At the rev-vdW-DF2 level, a bilayer of WSSe (S-W-Se from the bottom) on WSSe (Se-W-S from the bottom) sliding from AbA BcB to AbA CaC stacking (out-of-plane pressure of 8 GPa, stacking labeled bottom to top, anions in uppercase) (remark: not checked against measurements; sensitive to the choice of valence shells) shows a Frenkel-Kontorova shear soliton energy of 1.892 eV/nm, an EDW (tensile wall, FK model) of 2.978 eV/nm and a width of a tensile domain wall in the Frenkel–Kontorova model of 3.32 nm. According to rev-vdW-DF2, a bilayer of BiTeCl (Te-Bi-Cl from the bottom) on BiTeCl (Cl-Bi-Te from the bottom) sliding from AcB CaB to AcB AbC stacking (site order: bottom to top, uppercase = anion) (remark: not checked against measurements; sensitive to the choice of valence shells) has a Frenkel-Kontorova shear soliton energy of 0.557 eV/nm, an EDW (tensile wall, FK model) of 0.908 eV/nm and a width of a tensile domain wall in the Frenkel–Kontorova model of 4.24 nm.